Computed values

Q: What does HSE06 on r²SCAN geometries give for an In atom (bonded to 5 O; 3.50 Å from the defect) at interstitial H (charge -1; as H on metal; nearest metals In at 1.7 Å, In at 2.2 Å, Zn at 2.3 Å, Zn at 3.4 Å and In at 3.5 Å) in a-InGaZnO (In:Ga:Zn = 10:1:1) (remark: such values missed their lab check, which had only other elements; a learned potential made the glass; usually not the lowest form at this charge; includes a lasting rearrangement of the glass)?
A: The C_Q (e²qQ/h) of ¹¹⁵In is -161 MHz.

Q: What does r²SCAN with semicore states give for an In atom (bonded to 5 O at 2.09 to 2.17 Å) in amorphous InGaZnO4 of low density (5.24 g/cm³) (defect-free, quenched sample 2) (remark: such values missed their lab check, which had only other elements; a learned potential made the glass)?
A: The C_Q (e²qQ/h) of ¹¹⁵In is 117 MHz.

Task: estimate the r2SCAN meta-GGA result for an In atom (bonded to 6 O; 2.60 Å from the defect) at interstitial H (charge -1; as a hydroxyl; nearest metals Ga at 2.3 Å, In at 2.6 Å, In at 2.7 Å, Ga at 2.7 Å and In at 2.9 Å) in a-InGaZnO (In:Ga:Zn = 2:2:1) (remark: such values missed their lab check, which had only other elements; a learned potential made the glass; the structure isn't a minimum in HSE06; metals trap two of the electrons, and in HSE06 such forms are almost never as stable as charge +1; the sign means little, as η is near 1).
Answer: C_Q (e²qQ/h) of ¹¹⁵In -184 MHz and quadrupole asymmetry parameter η 0.91

Task: estimate the LAK on r²SCAN geometries result for an In atom (bonded to 5 O; 2.82 Å from the defect) at interstitial H (charge +1; as a hydroxyl; nearest metals In at 2.6 Å, In at 2.7 Å, In at 2.7 Å, In at 2.8 Å and In at 3.0 Å) in amorphous indium zinc oxide with an atomic In:Zn ratio of 5:1 (remark: such values missed their lab check, which had only other elements; a learned potential made the glass).
Answer: C_Q (e²qQ/h) of ¹¹⁵In -186 MHz